compound & symmetry & system & functional & remark & result \\
\hline
InBi & P2/m & - & HSE06 & - & near-Fermi-level density of states (DOS, window half-width ≈ 0.4 eV) 0.444 states/eV per atom \\
Au8Ge & I4/mmm & - & r²SCAN & - & near-Fermi-level density of states (DOS, window half-width ≈ 0.4 eV) 0.319 states/eV per atom \\
Ba3CoTa2O9 & P-3m1 & neutral Co-on-Ta antisite (CoTa), 30-atom simulation cell & r²SCAN & doubtful: the cell isn't fully relaxed & near-Fermi-level density of states (DOS, window half-width ≈ 0.4 eV) 0.238 states/eV per atom; spin polarisation of the electronic states near the Fermi level -65.09 %; total magnetic moment per cell 12 μB; maximum site-projected spin moment 3.058 μB \\
Hf2Ta3VC6 & P3m1 & neutral C vacancy (site 2 of 6), 48-atom cell & HISS & - & near-Fermi-level density of states (DOS, window half-width ≈ 0.4 eV) 0.224 states/eV per atom \\
Hf2VPtN & P4/mmm & neutral Hf-on-V antisite, 30-atom cell & TM & - & near-Fermi-level density of states (DOS, window half-width ≈ 0.4 eV) 0.592 states/eV per atom; spin polarisation of the electronic states near the Fermi level -20.28 %; total magnetic moment per cell 4.103 μB; maximum site-projected spin moment 0.929 μB \\
Pd3AuBi6Sb2 & R-3 & Zn atom occupying an Au lattice site (ZnAu), 1 out of 4 & AM05 & - & near-Fermi-level density of states (DOS, window half-width ≈ 0.4 eV) 0.464 states/eV per atom \\
Ti2S3 & P-31c & - & AM05 & - & near-Fermi-level density of states (DOS, window half-width ≈ 0.4 eV) 0.665 states/eV per atom \\
ZrNiInSe3 & Cmcm & neutral missing Ni atom (VNi), 36-atom simulation cell & HISS & - & near-Fermi-level density of states (DOS, window half-width ≈ 0.4 eV) 0.288 states/eV per atom \\
HfNb2C3 & P-3m1 & - & r2SCAN+SOC & - & near-Fermi-level density of states (DOS, window half-width ≈ 0.4 eV) 0.289 states/eV per atom \\
La6In2GaGe & F222 & - & r²SCAN & - & near-Fermi-level density of states (DOS, window half-width ≈ 0.4 eV) 0.768 states/eV per atom \\
V5As3 & C2/c & Si atom occupying an As lattice site (Si_As) (next to 2 As and 8 V), 1 out of 12 & HSE12s & doubtful: the average over energy may be far from the value at the Fermi level itself, and can even change the other way & near-Fermi-level density of states (DOS, window half-width ≈ 0.4 eV) 0.406 states/eV per atom \\
Ti2Pd3Te8Se2 & P3m1 & neutral missing Te atom (VTe) (site 8 of 8), 45-atom simulation cell & optB88-vdW & - & near-Fermi-level density of states (DOS, window half-width ≈ 0.4 eV) 0.597 states/eV per atom \\
TaIr & Pmma & Pt substituting for Ta (site 2 of 2), 1 in 12 & PBEsol & - & near-Fermi-level density of states (DOS, window half-width ≈ 0.4 eV) 0.690 states/eV per atom \\
karelianite (V2O3) & - & Mg atom occupying a vanadium lattice site (Mg_V), x_Mg = 25% & PBEsol & - & near-Fermi-level density of states (DOS, window half-width ≈ 0.4 eV) 0.603 states/eV per atom; spin polarisation of the electronic states near the Fermi level 82.32 %; total magnetic moment per cell 5 μB; maximum site-projected spin moment 1.387 μB \\
Mg4IrCu & I422 & - & BLYP & - & near-Fermi-level density of states (DOS, window half-width ≈ 0.4 eV) 0.273 states/eV per atom \\
cubic perovskite BaFeO3 & - & vanadium atom occupying a Fe lattice site, 1 out of 7 & PBEsol & - & near-Fermi-level density of states (DOS, window half-width ≈ 0.4 eV) 0.234 states/eV per atom; spin polarisation of the electronic states near the Fermi level -33.01 %; total magnetic moment per cell 21.23 μB; maximum site-projected spin moment 2.784 μB \\
Ti4GaGe7 & C2 & neutral Ga-on-Ge antisite (GaGe) (site 5 of 5), 48-atom simulation cell & GAM & - & near-Fermi-level density of states (DOS, window half-width ≈ 0.4 eV) 0.292 states/eV per atom \\
ordered Zr2Ge0.5Si0.5 & P4/mcc & neutral Kr in an interstitial position (Kr_i), 24-atom simulation cell & r²SCAN & - & near-Fermi-level density of states (DOS, window half-width ≈ 0.4 eV) 0.489 states/eV per atom \\
HfCoIn5 & P4/mmm & - & rMS-RPBEl & - & near-Fermi-level density of states (DOS, window half-width ≈ 0.4 eV) 0.471 states/eV per atom \\
TaPd9Zn2 & P4/mmm & neutral Zn vacancy, 48-atom cell & r2SCAN+SOC & - & near-Fermi-level density of states (DOS, window half-width ≈ 0.4 eV) 0.721 states/eV per atom \\
Li3MgRh4Zn4 & Cm & - & r²SCAN & - & near-Fermi-level density of states (DOS, window half-width ≈ 0.4 eV) 0.409 states/eV per atom; ΔH_mix relative to MgRhZn (Amm2) and LiRhZn (Amm2) 15.37 meV atom⁻¹ \\
Pd2In3 & P-3m1 & Mn atom occupying a Pd lattice site (MnPd), 1 out of 12 & r2SCAN+rVV10 & doubtful & near-Fermi-level density of states (DOS, window half-width ≈ 0.4 eV) 0.307 states/eV per atom; spin polarisation of the electronic states near the Fermi level -4.42 % \\
FeCo3Ni12 & P4/mmm & - & r²SCAN & - & near-Fermi-level density of states (DOS, window half-width ≈ 0.4 eV) 0.967 states/eV per atom; spin polarisation of the electronic states near the Fermi level -71.53 %; maximum site-projected spin moment 3.186 μB \\
WPt9In2 & P4/mmm & Zn atom occupying a Pt lattice site (ZnPt) (site 1 of 4), x_Zn = 5.56% & PBEsol & - & near-Fermi-level density of states (DOS, window half-width ≈ 0.4 eV) 0.522 states/eV per atom \\